First-principles data

formula; system; functional; remark; result
yttrium in place of an molybdenum atom in amorphous Mo₂C; mean over sites; PBEsol on r2SCAN geometries; "not checked against measurements; a learned potential made the glass; only 1 site gave a value; sites were chosen for an easy hop of the host's atom"; "dopant–vacancy pair binding energy, adjacent Mo vacancy, positive if attractive 0.88 eV; vacancy exchange barrier with a neighboring Mo vacancy 0.57 eV; vacancy-hop activation energy relative to Mo self-diffusion (migration barrier difference minus binding energy) -1.02 eV"
a-Ga-Zn-O (cation ratio Ga:Zn = 5:1); O atom (bonded to 2 Ga and 1 Zn at 1.82 to 1.92 Å), defect-free, quenched sample 5; LAK on r2SCAN geometries; "such values missed their lab check; a learned potential made the glass"; electric quadrupole coupling constant C_Q of the O-17 nucleus 5.36 MHz